With r2SCAN, we obtain for Pt3Ni3GeSi2 (P-62m, #189) a ρ of 12.72 g/cm³, an energy above the convex hull of competing phases of 17 meV per atom, a cohesive energy per atom of 5.46 eV per atom and a Fermi-level density of states of 0.24 per eV per atom.

With r2SCAN, we obtain for Gd4LiO2N3 (P3m1, #156) a magnetic moment of 2.80 μB per atom.